First-principles data

r2SCAN+SOC predicts that electrons in Ca4GeP4 [P42/nmc] (remark: The undoped crystal's own electrons and holes change the coefficient by 10 μV/K or more up to 10¹⁸ per cm³ at 600 K and up to 10¹⁹ at 900 K, and the second set's often at heavier doping and lower temperature too. Those values hang on the gap, and on giving electrons and holes the same relaxation time. r2SCAN usually makes a gap too narrow. HSE06 gives these bands a gap of 0.79 eV) has a thermopower S with 1e+18 carriers/cm³ at 300 K of -415 μV/K, a thermopower S with 1e+19 carriers/cm³ at 300 K of -224 μV/K and a thermopower S with 1e+20 carriers/cm³ at 300 K of -73 μV/K.
r2SCAN+U gives double perovskite Sr2CrOsO6 [#148] a vibrational contribution to the free energy at 50 K of 61 meV per atom, a vibrational contribution to the free energy at 100 K of 60 meV per atom, a vibrational contribution to the free energy at 200 K of 49 meV per atom, a vibrational contribution to the free energy at 298 K of 31 meV per atom, a vibrational contribution to the free energy at 600 K of -62 meV per atom and a vibrational contribution to the free energy at 1000 K of -241 meV per atom.
r2SCAN+SOC predicts that Zn2Sn2SbP3 [C2] (remark: The undoped crystal's own electrons and holes change the coefficient by 10 μV/K or more up to 10¹⁸ per cm³ at 900 K, and the second set's often at heavier doping and lower temperature too. Those values hang on the gap, and on giving electrons and holes the same relaxation time. r2SCAN usually makes a gap too narrow. HSE06 gives these bands a gap of 1.00 eV) has a relaxation-time-normalized electrical conductivity of the undoped crystal along its most conductive axis at 600 K of 0.0063 ×10¹⁸ per Ω m s, a relaxation-time-normalized electrical conductivity of the undoped crystal along its most conductive axis at 900 K of 0.11 ×10¹⁸ per Ω m s, a σ/τ (no doping, second principal direction, T = 600 K) of 0.0046 ×10¹⁸ per Ω m s, a σ/τ (no doping, second principal direction, T = 900 K) of 0.083 ×10¹⁸ per Ω m s, a smallest principal value of intrinsic σ/τ at 600 K of 0.0034 ×10¹⁸ per Ω m s and a smallest principal value of intrinsic σ/τ at 900 K of 0.059 ×10¹⁸ per Ω m s.
r2SCAN+rVV10 gives ordered CsBr0.8Cl0.2 [#71] a √⟨u_a²⟩ of Cs at 298 K of 0.186 angstrom, an RMS atomic displacement (Cs, b axis, 298 K) of 0.191 angstrom, a r.m.s. amplitude of thermal vibration of Cs along the c-axis at T = 298 K of 0.187 angstrom, a √⟨u_a²⟩ of Br at 298 K of 0.192 angstrom, an RMS atomic displacement (Br, b axis, 298 K) of 0.192 angstrom and a r.m.s. amplitude of thermal vibration of Br along the c-axis at T = 298 K of 0.193 angstrom.